Q: What does PW6B95-D3(BJ)//ωB97X-D3(BJ) give for the encounter complex for gas-phase formation of Ta(N(CH3)2)(CH3)3Cl and SiH3Cl from Ta(CH3)3Cl2 and SiH3N(CH3)2 by ligand exchange (spin singlet) (remark: not checked against measurements)?
A: The 298 K enthalpy referenced to the isolated reactants is -21.5 kJ mol⁻¹.

Q: What does PW6B95-D3(BJ)//ωB97X-D3(BJ) give for an intermediate in the insertion channel leading to Nb(SiHClF)F4 in the gas-phase NbF5 + SiHCl reaction (2S+1 = 1, bonds present: old and new, off-path structure) (remark: not checked against measurements)?
A: The 298 K enthalpy referenced to the isolated reactants is -90.3 kJ mol⁻¹.

Q: What does PW6B95-D3(BJ)//ωB97X-D3(BJ) give for the association complex formed by WH2(O)Cl2 and AlH3 in the gas phase before they exchange ligands to yield WH3(O)Cl and AlH2Cl (spin singlet) (remark: not checked against measurements)?
A: The 298 K enthalpy referenced to the isolated reactants is -133.9 kJ mol⁻¹.

Q: What does r²SCAN-D4//ωB97X-D3(BJ) give for the product complex (PC) for the ligand exchange RuF5(g) + GeH4(g) → RuHF4(g) + GeH3F(g) (on the quartet potential energy surface) (remark: not checked against measurements)?
A: The 298 K enthalpy referenced to the isolated reactants is -180.4 kJ mol⁻¹.

Task: estimate the r²SCAN-D4//ωB97X-D3(BJ) result for the product complex (PC) for the ligand exchange WO2(CH3)Cl(g) + Al(CH3)3(g) → WO2(CH3)2(g) + Al(CH3)2Cl(g) (spin singlet) (remark: not checked against measurements).
Answer: 298 K enthalpy referenced to the isolated reactants -169.0 kJ mol⁻¹

Task: estimate the PBE0-D3(BJ)//ωB97X-D3(BJ) result for the association complex formed by GaH(C2H5)2 and BH3 in the gas phase before they exchange ligands to yield GaH2(C2H5) and BH2CH2CH3 (spin singlet) (remark: not checked against measurements).
Answer: 298 K enthalpy referenced to the isolated reactants -164.9 kJ mol⁻¹

Task: estimate the PW6B95-D3(BJ)//ωB97X-D3(BJ) result for the association complex formed by MoCl5 and In(CH3)3 in the gas phase before they exchange ligands to yield Mo(CH3)Cl4 and In(CH3)2Cl (calculated as a doublet) (remark: not checked against measurements).
Answer: 298 K enthalpy referenced to the isolated reactants -30.6 kJ mol⁻¹

Task: estimate the PW6B95-D3(BJ)//ωB97X-D3(BJ) result for the product complex of the gas-phase silylation Co(acac)2 + Si2H6 → Co(SiH3)(acac) + SiH3OC(CH3)(CHC(CH3)(O)) (quartet; acac: acetylacetonate) (remark: not checked against measurements).
Answer: 298 K enthalpy referenced to the isolated reactants 43.8 kJ mol⁻¹

Task: estimate the PW6B95-D3(BJ)//ωB97X-D3(BJ) result for the reactant complex of the gas-phase abstraction Ni(dmap)2 + OH → Ni(CH3N(CH2)CH2CH(CH3)O)(dmap) + H2O (doublet; dmap: 1-dimethylamino-2-propoxide) (remark: not checked against measurements).
Answer: 298 K enthalpy referenced to the isolated reactants -140.1 kJ mol⁻¹

Q: What does ωB97M-V//ωB97X-D3(BJ) give for the reactant complex (RC) for NbF5 + CH3C(O)OH → Nb(CH3C(O)O)F4 + HF (protolysis, gas phase) (spin singlet) (remark: not checked against measurements)?
A: The 298 K enthalpy referenced to the isolated reactants is -109.0 kJ mol⁻¹.

Task: estimate the r²SCAN-D4//ωB97X-D3(BJ) result for an intermediate of the gas-phase ligand exchange ScCp2Cl + Al(CH3)3 → Sc(CH3)CpCl + Al(CH3)2Cp (singlet, with both the old and the new bonds) (remark: not checked against measurements).
Answer: 298 K enthalpy referenced to the isolated reactants -38.0 kJ mol⁻¹

Q: What does r²SCAN-D4//ωB97X-D3(BJ) give for the complex of MoO(SiCl3)F3 with HF resulting from gas-phase silyl group transfer between MoOF4 and SiHCl3 (spin singlet) (remark: not checked against measurements)?
A: The 298 K enthalpy referenced to the isolated reactants is 80.3 kJ mol⁻¹.

Q: What does PBE0-D3(BJ)//ωB97X-D3(BJ) give for the reactant complex of the gas-phase protolysis Si(CH3)3(N(CH3)2) + CH3C(O)OH → Si(CH3)3(OC(CH3)(O)) + HN(CH3)2 (spin singlet) (remark: not checked against measurements)?
A: The 298 K enthalpy referenced to the isolated reactants is -47.2 kJ mol⁻¹.

Task: estimate the PBE0-D3(BJ)//ωB97X-D3(BJ) result for the product complex of the gas-phase ligand exchange Ir(Me-amd)(CO)2 + AlH3 → IrH(CO)2 + AlH2(Me-amd) (singlet; Me-amd: N,N'-dimethylacetamidinate) (remark: not checked against measurements).
Answer: 298 K enthalpy referenced to the isolated reactants -214.4 kJ mol⁻¹

Q: What does r²SCAN-D4//ωB97X-D3(BJ) give for the prereaction complex for gas-phase formation of IrH(SiHCl2)Cl3 from IrCl3 and SiH2Cl2 by oxidative addition (OA) (2S+1 = 3) (remark: not checked against measurements; strong spin-orbit coupling is left out)?
A: The 298 K enthalpy referenced to the isolated reactants is -53.0 kJ mol⁻¹.

Q: What does r²SCAN-D4//ωB97X-D3(BJ) give for the product complex of the gas-phase ligand exchange RhCl3 + Al(N(CH3)2)3 → Rh(N(CH3)2)Cl2 + Al(N(CH3)2)2Cl (singlet) (remark: not checked against measurements; a ground state's spin is unsure)?
A: The 298 K enthalpy referenced to the isolated reactants is -368.2 kJ mol⁻¹.